Computed values

MACE-MPA-0 (machine-learned potential) run on Rh3Ru5 [No. 10], at 2 GPa finished: volume per atom = 14.0 Å3/atom
r²SCAN run on La4Pd3Rh [No. 2], P1 order with 50% unlike pairs finished: N(E) within ~0.4 eV of EF = 0.684 states/eV per atom, E − E(Cm ordering) = -3.230 meV per atom
r²SCAN run on Rb2GeBr4 [No. 139] finished: reciprocal of the direction-averaged inverse hole effective mass = 0.163 m₀, polycrystalline shear modulus in the Voigt-Reuss-Hill approximation = 8.12 GPa, E_VRH = 21.22 GPa, elastic stiffness constant C11 = 42.41 GPa, elastic stiffness constant C12 = 5.11 GPa
r²SCAN run on CsLaO2 [R-3m] (remark: doubtful: it includes the strain energy of another functional's geometry) finished: formation energy from the elements = -2.85 eV atom⁻¹